Simulation summary

CdInAsS [Pca2<sub>1</sub>]
functional: r2SCANh
ε<sub>s</sub>: 11.1

cadmium beryllium sulfide (CdBeS<sub>2</sub>) [I-42d]
functional: strained cells' levels (r2SCAN, without spin-orbit coupling)
hole deformation potential Ξ<sub>h</sub>: 1.0 eV